DFT results

compound & symmetry & system & method & remark & result & expt. \\
\hline
quadruple perovskite Al$_4$Mn$_3$YO$_{12}$ & - & - & r2SCAN+U & without LO-TO splitting & highest phonon wavenumber at q = 0 (without LO–TO splitting) 700 cm⁻¹ & - \\
La$_{2}$Cu$_{2}$O$_{5}$ & No. 84 & evaluated at temperature T = 600 K & r2SCAN & - & phonon thermal conductivity along the a axis 3.3 W m⁻¹ K⁻¹; κ$_{L}$,b 3.3 W m⁻¹ K⁻¹; lattice thermal conductivity along the c axis 3.7 W m⁻¹ K⁻¹ & - \\
Ba3In4O9 & R32 & electrons & HSE06+SOC & - & maximum PF/τ at 300 K 2.2 ×10¹⁰ W/(m K² s); maximum PF/τ at 600 K 6.0 ×10¹⁰ W/(m K² s); maximum PF/τ at 900 K 11 ×10¹⁰ W/(m K² s) & - \\
Ba$_{4}$BiInO$_{8}$ & No. 65 & - & r2SCAN & - & theoretical band gap 1.9 eV & - \\
YMgPd & No. 189 & - & r2SCAN & - & phonon cutoff energy 35 meV & - \\
Ca2Nb2O7 & Cmc21 & - & r2SCAN & - & maximum longitudinal piezoelectric stress coefficient 2.19 C m⁻²; hydrostatic d coefficient magnitude 3.6 pC/N; maximum g$_{33}$ over all directions 76.4 mV m/N; highest thickness coupling coefficient k_t² 8.4 %; maximum e$_{31}$,f 3.91 C m⁻² & - \\
SrGa$_{4}$S$_{7}$ & No. 31 & evaluated at temperature T = 600 K & r2SCAN & - & wavenumber below which vibrational modes carry 50% of the heat current 30 cm⁻¹; wavenumber below which vibrational modes carry 90% of the heat current 140 cm⁻¹ & - \\
CuNi$_{9}$O$_{10}$ & No. 2 & - & HSE06 & - & high-frequency dielectric constant ε$_{∞}$ 5.23; refr. index 2.29; refractive index anisotropy (Δn) 0.066; reflectance R (hν < E$_{g}$) 0.153; electronic polarizability 25.6 Å³ per formula unit & - \\
Ca4PdO6 & R-3c & at 600 K & r2SCAN & - & frequency below which phonons contribute 50% of κ$_{L}$ in 100 nm grains 92 cm⁻¹; frequency below which phonons contribute 90% of κ$_{L}$ in 100 nm grains 317 cm⁻¹ & - \\
zinc-blende ZnO & - & - & r2SCAN & - & pressure coefficient dω/dp of the highest optical phonon 5.3 cm-1/GPa; γ$_{i}$ of the highest-frequency mode 2.04; lowest Grüneisen parameter among modes from 50 cm-1 upward 2.04; bulk modulus B 150 GPa & ZnO (P63mc): bulk modulus 139.4 GPa (adiabatic) \\
HgGa$_{2}$Se$_{2}$ & No. 166 & conduction electrons & r2SCAN+SOC & - & maximum PF/τ at 300 K 12 ×10¹⁰ W/(m K² s); maximum PF/τ at 600 K 41 ×10¹⁰ W/(m K² s); maximum PF/τ at 900 K 80 ×10¹⁰ W/(m K² s) & - \\
Mg$_{2}$InNbN$_{4}$ & No. 31 & - & r2SCAN & - & Frohlich constant for electrons 1.44; e⁻ polaron binding energy 117 meV; polaron-renormalized electron effective mass 1.8 m_0; averaged LO-phonon energy E$_{LO}$ 80 meV & - \\
Mn$_{2}$VGa & No. 225 & - & r2SCAN & - & peak center of the strongest Raman line 191 cm⁻¹ & - \\
LaY$_{2}$In$_{3}$Te$_{6}$ & No. 12 & evaluated at temperature T = 300 K & r2SCAN+rVV10 & - & Λ$_{median}$ of heat-carrying phonons 15 nm; median heat-carrier speed 1.5 km s⁻¹; median heat-carrier lifetime 7.9 ps & - \\
CaLaFeTiO$_{6}$ & No. 7 & - & r2SCAN+U & - & total magnetic moment per atom 0.0 μB per atom & - \\
RbNa2BO3 & Pmmn & holes & HSE06+SOC & - & maximum PF/τ at 300 K 9.7 ×10¹⁰ W/(m K² s); maximum PF/τ at 600 K 21 ×10¹⁰ W/(m K² s); maximum PF/τ at 900 K 25 ×10¹⁰ W/(m K² s) & - \\